Calculated properties

ZnGeNAs in P3m1, v_Ge^0, 36-atom simulation cell, with respect to the elemental phases by PBE → E_form 2.73 eV
ruthenium palladium silicide RuPdSi4 in R-3m, (11-20) slab, 8.1 Å thick film by PBE → D(E) averaged from about 0.2 eV below to about 0.2 eV above EF 0.425 states/eV per atom
ordered AlAs0.5P0.5 (11-20) surface in P3m1, 9.8 Å thick film by PBE (remark: doubtful: it includes the strain energy of another functional's geometry) → surface energy per unit area 0.71 J/m^2
MgO in Fm-3m, neutral O interstitial, 54-atom cell, Mg-rich by r2SCAN → E_form 8.77 eV
C11b NbSi2, Re_Nb, 1/9 substitution by PET-OMat-S (machine-learned potential) → substitutional energy -0.24 eV
calcium copper silicide CaCu2Si2 in I4/mmm, (100) slab, 8.1 Å thick film by LDA → D(E) averaged from about 0.2 eV below to about 0.2 eV above EF 0.414 states/eV per atom
titanium nitride TiN, S_N, 1/16 substitution by PBE → D(E) averaged from about 0.4 eV below to about 0.4 eV above EF 0.434 states/eV per atom
ZrTiC2 in Pmmn by LDA → D(E) averaged from about 0.2 eV below to about 0.2 eV above EF 0.144 states/eV per atom